Q: What does DFT (r2SCAN) give for the (010) surface of ScGe (Pnma)?
A: The work function is 3.80 eV.

Q: What does r2SCAN+rVV10 give for CrFeO6Y2 (P2_1/c)?
A: The density is 5.77 g/cm³, the energy above competing phases is 6 meV/atom and the cohesive energy is 6.51 eV/atom.

Q: What does DFT (r2SCAN) give for a (12-1) slab of ordered Sr0.75Ca0.25TiO3 (Pm)?
A: The surface energy is 1.27 J/m².

Q: What does DFT (r2SCAN) give for BFeW (Pnma)?
A: The formation energy is -0.30 eV per atom.

Task: estimate the r2SCANh result for Cu16Hg7ZnGe8S32 (Cm).
Answer: density 5.39 g/cm³ and energy above competing phases 3 meV/atom

Q: What does r2SCAN+rVV10 give for the (010) surface of Sb3O2F5 (P2/c)?
A: The semilocal electron affinity is 2.75 eV and the semilocal ionisation energy is 6.88 eV.

Q: What does DFT (r2SCAN) give for Tm2Rh3Ge5 (C2/c)?
A: The shear modulus is 30 GPa and the Young's modulus is 84 GPa.

Task: estimate the DFT (r2SCAN) result for a (201) slab of B8NbP8Si15 (C2) (remark: may be polar).
Answer: surface energy 1.70 J/m²

Task: estimate the DFT (r2SCAN) result for Cu3Li4Ni3O16Te2 (C2).
Answer: density 5.18 g/cm³, energy above competing phases 19 meV/atom and cohesive energy 4.21 eV/atom

Task: estimate the hybrid DFT (HSE06) result for B3 BeTe.
Answer: computed band gap 2.67 eV
Experiment gives it a band gap of 2.8 eV.

Task: estimate the DFT (r2SCAN) result for a (021) slab of AsPdZr (Pmmn).
Answer: work function 4.22 eV

Q: What does DFT (r2SCAN) give for a (21-31) slab of Hf2Mn3Ni (R-3m)?
A: The surface energy is 2.26 J/m².

Q: What does DFT (r2SCAN) give for Ba16MoGe16Si15 (R3)?
A: The formation energy is -0.45 eV per atom.

Task: estimate the r2SCAN+U result for a (11-23) slab of Mo2O11V2 (R-3m) (remark: perhaps lowered by a distortion).
Answer: surface energy 0.08 J/m²

Task: estimate the DFT (r2SCAN) result for Co2Mn3 (R-3m).
Answer: largest atomic moment 3.42 μB, magnetisation 0.00 T, size of the spin polarisation at Fermi level 0.00 % and lead of parallel spins over the best other order -63 meV per magnetic atom

Task: estimate the hybrid DFT (HSE06) result for Al3Cr4Mg4S16Sc (P2/m).
Answer: formation energy -1.36 eV per atom

Task: estimate the DFT (r2SCAN) result for Co5InSc12 (Immm) (remark: the magnetic order is undecided).
Answer: largest atomic moment 1.33 μB, magnetisation 0.00 T, size of the spin polarisation at Fermi level 0.00 % and lead of parallel spins over the best other order 0.0 meV per magnetic atom

Q: What does r2SCAN+rVV10 give for a (100) slab of CsN2Nb (I-42d)?
A: The surface energy is 1.52 J/m².

Task: estimate the r2SCAN+rVV10 result for N2Sr2Zn (I4/mmm).
Answer: formation energy -0.77 eV per atom

Q: What does r2SCAN+rVV10, against HSE06's band edges give for S-site As in CdMg2S2Se (Cmc2_1)?
A: The defect's donor level, below the conduction-band bottom is 2.35 eV, the defect's acceptor level, above the valence-band top is 1.61 eV and the defect's deepest level, from the nearer band edge is 1.61 eV.

Q: What does DFT (r2SCAN) give for a (10-2) slab of LaO6RuSrZn (P2_1)?
A: The surface energy is 1.25 J/m².

Task: estimate the DFT (r2SCAN) result for Mo2Si5Ti4 (Ibam).
Answer: shear modulus 124 GPa and Young's modulus 304 GPa

Task: estimate the hybrid DFT (HSE06) result for RuSSe (P2_13).
Answer: computed least direct gap 1.71 eV

Task: estimate the r2SCAN+rVV10 result for a neutral Bi vacancy in BiCdSb (P1) (Bi-rich).
Answer: formation energy 0.63 eV

Q: What does r2SCAN+rVV10 give for a (0001) slab of Ba2BrCuO2 (R-3m)?
A: The surface energy is 0.58 J/m².

Q: What does DFT (r2SCAN) give for Ag5Pt (P-62m)?
A: The elongation of the equilibrium shape is 1.05, the flatness of the equilibrium shape is 1, the mean surface energy of the equilibrium shape is 1.07 J/m², the formation energy of a 5 nm particle is 0.131 eV per atom and the sphericity of the equilibrium shape is 0.95.

Task: estimate the r2SCAN+rVV10 result for the (401) surface of As2Te2S (C2/m).
Answer: surface energy 0.22 J/m²

Q: What does r2SCAN's bands with HSE06's correction to the gap (with spin-orbit coupling) give for Ba2IP (R-3m) (temperature: 300, carriers: electrons, doping: 19)?
A: The computed band gap with spin-orbit coupling is 1.95 eV.

Task: estimate the r2SCAN+rVV10 result for As4Ga4HgS (R3m).
Answer: shear modulus 40 GPa and Young's modulus 101 GPa

Q: What does DFT (r2SCAN) give for Sr4Fe3O10 (I4/mmm)?
A: The formation energy is -2.39 eV per atom.

Q: What does r2SCAN+rVV10 give for Cu2TeCl2 (R3)?
A: The volume is 25.7 Å³ per atom.

Task: estimate the r2SCAN+rVV10 result for NaCuTiS3 (Pnma).
Answer: formation energy -1.25 eV per atom